DFT results

Crystal; System; Method; Remark; Result
SiO₂ on Si(001), model 3; Si dangling bond (backed by three Si, a model of the Pb1 centre) near the interface, 1.0 Å into the Si from interface 1, total charge 0, reaction: Si-H → H in one of that atom's back bonds; HISS + transition-state theory with a kT/h prefactor; "one path at one site in one model; the same calculation in HSE06 missed its lab check"; "decadic logarithm of the forward rate constant in 1/s, corrected for zero-point energy, at 125 °C -13.4; decadic logarithm of the forward rate constant in 1/s, corrected for zero-point energy, at 400 °C -2.4"
silicon dangling bond back-bonded to three carbon atoms near the interface of SiO₂ on the polar basal faces of 4H-SiC (model #3); 0.6 Å into the 4H-SiC from interface 1, the Si face, (0001), of 4H-SiC against SiO2, total charge 0, reaction: Si• + HF → Si-F + H; r2SCAN + transition-state theory with a kT/h prefactor; "one path at one site in one model; the released atom ends up bonded, not free; not checked against measurements"; "decadic logarithm of the forward rate constant in 1/s, corrected for zero-point energy, at 125 °C 2.0; decadic logarithm of the forward rate constant in 1/s, corrected for zero-point energy, at 400 °C 6.7; log10 of the ZPE-corrected reverse rate constant in s⁻¹ at 125 °C -32.9; log10 of the ZPE-corrected reverse rate constant in s⁻¹ at 400 °C -14.0"
a regular Si-N bond near the interface of Si4O5N2 on Si(001); 0.9 Å into the Si from interface 1, total charge 0, reaction: Si-N + H2O → Si-OH + H-N; r2SCAN+rVV10 + transition-state theory with a kT/h prefactor; "one path at one site in one model; an end point may not be fully relaxed; not checked against measurements"; "decadic logarithm of the forward rate constant in 1/s, corrected for zero-point energy, at 125 °C -33.2; decadic logarithm of the forward rate constant in 1/s, corrected for zero-point energy, at 400 °C -14.2; log10 of the ZPE-corrected reverse rate constant in s⁻¹ at 125 °C -14.7; log10 of the ZPE-corrected reverse rate constant in s⁻¹ at 400 °C -3.2"
Si-centred dangling bond with mixed Si₂Ge back-bonding near SiO₂ on Si-strained Si₀.₅Ge₀.₅(001); 0.8 Å into the Si0.5Ge0.5 from interface 2, total charge +1, reaction: Si-H + H in a bond of the channel → bare Si + H2; r2SCAN + transition-state theory with a kT/h prefactor; "one path at one site in one model; the reactants have a lower arrangement; the same calculation in HSE06 missed its lab check"; "decadic logarithm of the forward rate constant in 1/s, corrected for zero-point energy, at 125 °C 3.7; decadic logarithm of the forward rate constant in 1/s, corrected for zero-point energy, at 400 °C 7.7"
near-interfacial nitrogen vacancy in the Al₂O₃/Al₀.₂₅Ga₀.₇₅N(0001) system; 0.9 Å into the Al0.25Ga0.75N from interface 2, the N face, (000-1), of Al0.25Ga0.75N against Al2O3, total charge +2, reaction: H in the N vacancy → the vacancy + H on a nearby anion; r2SCAN + transition-state theory with a kT/h prefactor; "one path at one site in one model; not checked against measurements"; "decadic logarithm of the forward rate constant in 1/s, corrected for zero-point energy, at 125 °C -11.8; decadic logarithm of the forward rate constant in 1/s, corrected for zero-point energy, at 400 °C -1.5"
oxygen vacancy near the HfSiO₄/Si(001) interface; 0.9 Å into the amorphous HfSiO4 from interface 1, the upper (001) face of Si against HfSiO4, total charge 0, reaction: Si-Si + H2 → Si-H + H-Si; RPBE + transition-state theory with a kT/h prefactor; "one path at one site in one model; not checked against measurements"; "decadic logarithm of the forward rate constant in 1/s, corrected for zero-point energy, at 125 °C -4.6; decadic logarithm of the forward rate constant in 1/s, corrected for zero-point energy, at 400 °C 2.8; log10 of the ZPE-corrected reverse rate constant in s⁻¹ at 125 °C -7.3; log10 of the ZPE-corrected reverse rate constant in s⁻¹ at 400 °C 1.2"
oxygen vacancy near the GeO₂/Ge(001) interface; 1.9 Å into the amorphous GeO2 from interface 1, total charge 0, reaction: Ge-Ge + HF → Ge-F + H-Ge; r2SCAN+rVV10 + transition-state theory with a kT/h prefactor; "one path at one site in one model; an end point may not be fully relaxed; not checked against measurements"; "decadic logarithm of the forward rate constant in 1/s, corrected for zero-point energy, at 125 °C -7.5; decadic logarithm of the forward rate constant in 1/s, corrected for zero-point energy, at 400 °C 1.0"